Calculated properties

PdNiMnO6 (space group P312) by rVV10 -> directionally averaged hole effective mass (harmonic mean) 3.092 mₑ, G_VRH 43.20 GPa, Young's modulus E in the Hill approximation 108.7 GPa, largest normal-mode wavenumber at the simulation cell's Brillouin-zone center 567.5 cm-1, largest single-site spin moment (m_max) 2.510 μB, energy of mixing ΔE_mix (reference states: MnPd2O6 and MnNi2O6, both in space group P-31m) 7.710 meV atom⁻¹